Simulation summary

- Ba3Pd4Ga4 in I-43m: r²SCAN plasma frequency 2.70 eV, rms Fermi velocity 3.34 ×10⁵ m/s, resistivity times mean free path 25.5 ×10⁻¹⁶ Ω m²
- Pd4GeSi3 in Pm: r²SCAN plasma frequency 5.26 eV, rms Fermi velocity 8.10 ×10⁵ m/s, resistivity times mean free path 14.8 ×10⁻¹⁶ Ω m², lowest plasma frequency 4.82 eV, highest plasma frequency 5.84 eV, resistivity times mean free path along best axis 11.8 ×10⁻¹⁶ Ω m²
- Y8CSe3S4 in R-3m: r²SCAN plasma frequency 3.27 eV, rms Fermi velocity 4.66 ×10⁵ m/s, resistivity times mean free path 23.7 ×10⁻¹⁶ Ω m², lowest plasma frequency 3.26 eV, highest plasma frequency 3.27 eV, resistivity times mean free path along best axis 23.5 ×10⁻¹⁶ Ω m²
- TaVS in P21/c: r²SCAN plasma frequency 2.98 eV, rms Fermi velocity 3.10 ×10⁵ m/s, resistivity times mean free path 18.3 ×10⁻¹⁶ Ω m², lowest plasma frequency 2.87 eV, highest plasma frequency 3.16 eV, resistivity times mean free path along best axis 16.8 ×10⁻¹⁶ Ω m²